amorphous SiO$_{2}$ surface with an OH density of 4.1 nm⁻², reaction Mo(CO)6 → Mo(CO)5* + CO at a full inhibitor layer of bis(dimethylamino)dimethylsilane (bound by SiMe2(NMe2)2 + H* → SiC4H12N* + C2H7N; 2.1 per nm²), less one molecule per cell,, 1.45 nm² periodic slab model by r2SCAN+rVV10 (remark: one patch of a glass that a learned potential made; the reference layer relaxed to a lower form; the slab has a lower form) => QTAIM charge of the reacting O atom at the transition state -1.68 e, QTAIM charge of the reacting Mo atom at the transition state 1.43 e, QTAIM charge of the reacting C atom at the transition state 1.18 e